First-principles data

compound, symmetry, theory, ΔHf [eV atom⁻¹]
Pb2MoO4F2, Aea2, r²SCAN+rVV10, -2.17
Pb2InNbO6 (lead indium niobate), Cm, HSE06, -1.80
CdSb2Po2Br4, P3m1, HSE06+D3, -0.52
Ba2ZnN2, I4/mmm, r²SCAN+rVV10, -0.66